DFT results

ε-ZrH2 (I4/mmm) was studied in PET-OMAD-S (machine-learned potential), where its elastic constant C44 equals 22.42 GPa, its Poisson's ratio (Hill average) equals 0.418, its longitudinal speed of sound in a polycrystal equals 5.213 km/s, its transverse speed of sound in a polycrystal equals 1.956 km/s and its elastic Debye temperature equals 318.5 K.
the Mo-Al compound Mo3Al5 (Fmm2) (on the lattice of Ti3Al5) was studied in GGA-PBEsol, where its density of states within about 0.2 eV of the Fermi level equals 0.512 states/eV per atom.